Compound; Symmetry; Case; Theory; Remark; Work function [eV]
ordered ScAs0.5Sb0.5; P4/mmm, tetragonal; (1 1 0) facet, 8.4 Å thin film; WC; doubtful; 4.22